Simulation summary

| Formula | Space group | Case | Functional | Result |
|---|---|---|---|---|
| MgCdSe2 | Cm | - | DFT-HSE06 | formation energy -1.08 eV per atom |
| Y₂RuIn₃ | P6₃/mmc, #194 | Ruᵢ⁰ center, 36-atom supercell | DFT-HSE06 | density of states within about 0.4 eV of the Fermi level 0.403 states/eV per atom |
| 4H(a)-TaSe₂ | - | - | SG4 | density of states within about 0.4 eV of the Fermi level 0.665 states/eV per atom |
| SrAgTeF | P4/nmm | Bi substituting for Te, 1 in 8 | RS-DDH | calculated gap between filled and empty levels 0.000 eV; largest spin moment on one atom 0.278 μB |
| Hf₂ZrC₂N | P3̄m1, #164 | - | PET-OMat-S (machine-learned potential) | shear modulus (Hill average) 167.6 GPa; Young's modulus (Hill average) 406.7 GPa; elastic constant C11 461.3 GPa; elastic constant C12 125.5 GPa; elastic constant C13 127.7 GPa; elastic constant C33 443.5 GPa |
| WAg | Cmme, #67 | (100) face, 7.9 Å slab | MACE-MPA-0 (machine-learned potential) | surface energy 1.84 J/m² |
| Na4La2TcReN8 | C2 | - | DFT-PBEsol | electron effective mass 0.81 electron masses |
| SrI2 | R-3m | sheet, 2 layers | HSE06+D3 | calculated band gap 5.10 eV |